Calculated properties

With GFN1-xTB (tight binding), we obtain for WSSe (space group P3m1) (-0.75% uniaxial strain along [11-20]) a mean electron mass of 0.58 m_e.

With PBEsol, we obtain for Hf<sub>2</sub>MgO<sub>5</sub> (space group Cmcm) (under an applied pressure of 7.5 GPa) (remark: doubtful) a mean electron mass of 0.52 m_e.